Calculated properties

formula	space group	functional	result
BaPtBi	P-6m2, No. 187	r2SCAN+rVV10	resistivity times mean free path along worst axis 32.7 ×10⁻¹⁶ Ω m²
YCoSn2	Immm	r2SCAN	resistivity times mean free path along worst axis 95.8 ×10⁻¹⁶ Ω m²
Ca2IrPtZn	Imm2	r2SCAN	resistivity times mean free path along worst axis 28.6 ×10⁻¹⁶ Ω m²
Sr2Ag6ZnGa	C2/m, No. 12	r2SCAN	resistivity times mean free path along worst axis 25.7 ×10⁻¹⁶ Ω m²
Cr2Ni3Pt3	Pmmm	r2SCAN	resistivity times mean free path along worst axis 11.8 ×10⁻¹⁶ Ω m²; spin polarisation of current 45 %
TaNbFe	Ima2, No. 46	r2SCAN	resistivity times mean free path along worst axis 17.2 ×10⁻¹⁶ Ω m²
Ba2PtAu3Ga4	P-4m2, No. 115	r2SCAN	resistivity times mean free path along worst axis 32.0 ×10⁻¹⁶ Ω m²
Sr2Mg2Ag15	R-3m	r2SCAN	resistivity times mean free path along worst axis 13.9 ×10⁻¹⁶ Ω m²
ScRhGa4	Cmcm	r2SCAN	resistivity times mean free path along worst axis 29.1 ×10⁻¹⁶ Ω m²
MgPt3B	C2, No. 5	r2SCAN	resistivity times mean free path along worst axis 36.9 ×10⁻¹⁶ Ω m²
Hf2ZrNi4As4	Pm, No. 6	r2SCAN	resistivity times mean free path along worst axis 188 ×10⁻¹⁶ Ω m²
RuPtAg	P4/nmm, No. 129	r2SCAN	resistivity times mean free path along worst axis 19.1 ×10⁻¹⁶ Ω m²
Sr2Y2Bi2P	I4/mmm	r2SCAN+rVV10	resistivity times mean free path along worst axis 142 ×10⁻¹⁶ Ω m²
YMnCoSi2	I-4m2, No. 119	r2SCAN	resistivity times mean free path along worst axis 22.2 ×10⁻¹⁶ Ω m²; spin polarisation of current 54 %
La2PdCuSi2	P-6m2, No. 187	r2SCAN	resistivity times mean free path along worst axis 406 ×10⁻¹⁶ Ω m²
HfTiTa2B4	Pmm2, No. 25	r2SCAN	resistivity times mean free path along worst axis 29.6 ×10⁻¹⁶ Ω m²
CaPdCuP2	I-4m2	r2SCAN	resistivity times mean free path along worst axis 19.4 ×10⁻¹⁶ Ω m²
Y2Pd3Zn5	C2/c	r2SCAN	resistivity times mean free path along worst axis 29.6 ×10⁻¹⁶ Ω m²
BiO2	I41/amd, No. 141	r2SCAN	resistivity times mean free path along worst axis 36.5 ×10⁻¹⁶ Ω m²
LaAuAl5	P4/mmm	r2SCAN	resistivity times mean free path along worst axis 33.3 ×10⁻¹⁶ Ω m²
Sc2Ag4In3	P-3m1, No. 164	r2SCAN	resistivity times mean free path along worst axis 21.2 ×10⁻¹⁶ Ω m²
Mg2Rh5P3	Cmc21, No. 36	r2SCAN	resistivity times mean free path along worst axis 90.0 ×10⁻¹⁶ Ω m²
Y3Ag2Al7	R-3m, No. 166	r2SCAN	resistivity times mean free path along worst axis 25.7 ×10⁻¹⁶ Ω m²
NiV2Se6	C2/m, No. 12	r2SCAN+rVV10	resistivity times mean free path along worst axis 320 ×10⁻¹⁶ Ω m²